Calculated properties

formula	space group	case	theory	remark	result	experiment
Mn2OS	R-3m	antiferromagnetic order between adjacent (10-11) planes	LDA	-	magnetic moment 0.00 μ_B/atom	-
Fe2CoNiB2	Fmm2	-	PET-OMat-S (machine-learned potential)	-	formation energy per atom -0.26 eV/atom	-
zincblende niobium nitride	-	-	SCAN	doubtful: it includes the strain energy of another functional's geometry	formation energy per atom -0.87 eV/atom	NbN (phase not stated): formation enthalpy -236.4 kJ/mol (298.15 K)
BAs (boron arsenide)	-	nanosheet	HSE06@PBE	-	calculated bandgap 1.20 eV	-